Simulation summary

| Formula | System | Method | Remark | Result |
|---|---|---|---|---|
| gas-phase bond fission of BCl(PH$_3$) yielding B(PH$_3$) + Cl | - | PBE0-D3(BJ)//ωB97X-D3(BJ) | not checked against measurements; a ground state's spin is unsure; the neutral has a lower form | bond dissociation energy at 0 K 4.65 eV |
| In-Ga-Zn oxide (amorphous, 2:1:1 metal atomic ratio) | In atom (bonded to 5 O at 2.02 to 2.17 Å), quenched structure 2, no defects | r2SCAN | such values missed their lab check, which had only other elements; a learned potential made the glass | quadrupole coupling C_Q of ¹¹⁵In -259 MHz; field-gradient asymmetry η 0.85 |
| reaction Al(Me-amd)(C2H5)2* → Al(Me-amd)(C2H5)* + C2H5* on Al-terminated θ-CuAl2(001) | Me-amd: N,N'-dimethylacetamidinate | RPBE//rev-vdW-DF2 | the saddle has no imaginary mode on a rigid slab | activation barrier from the adsorbed reactant 0.71 eV; energy of the transition state relative to the gas-phase reactant 0.79 eV |
| a-Y$_2$O$_3$/a-SiO$_2$ stack | Si atom (bonded to 4 O at 1.60 to 1.63 Å; 6.2 Å into the amorphous SiO2 from the interface) in a stack | HSE06 | one small model of the interface | intrinsic-atomic-orbital (IAO) charge of Si (ground state) 1.84 e |
| the gas-phase ligand exchange Pt(acac)2 + Si2H6 → PtH(acac) + CH3C(O)CHC(CH3)OSiH2SiH3 | acac: acetylacetonate | PW6B95-D3(BJ)//ωB97X-D3(BJ) | not checked against measurements; a run didn't converge | transition-state enthalpy at 298 K (relative to the separated reactants, singlet path, step 2 of 2) 44.4 kJ/mol |
| Co(CO)$_3$(NO) adsorbed on monolayer MoS$_2$ (freestanding) | adsorbed without dissociation, 0.72/nm² | HSE06-D3//r2SCAN+rVV10 | not checked against measurements | adsorption energy (negative if bound) -0.56 eV |
| Mo(110)/m-HfO$_2$(010)/Mo(110) stack with 5.6 extra O atoms per nm² | O atom (bonded to 2 Hf at 2.18 to 2.22 Å and 2 Mo at 2.19 to 2.25 Å; 1.7 Å into the monoclinic HfO2(010) from the electrode's outer plane) in a stack | LAK ΔSCF on r2SCAN geometries | atoms' shifts narrowly missed their lab check; one small model of the interface; the shift's zero is unsure by a few tenths of an eV | core-level O 1s binding-energy shift (relative to the mean line 3 to 5.5 Å from the metal in the monoclinic HfO2(010)) -0.50 eV |
| tetragonal (P42/nmc) Hf0.5Zr0.5O2 with Fe on 6.25% of the cation sites and compensating vacancies on 1.56% of the O sites | stress-free, one quasi-random Hf15Zr15Fe2O63 cell | LDA | not checked against measurements; the cell is held, and may deform if free | mean optical permittivity 5.56 |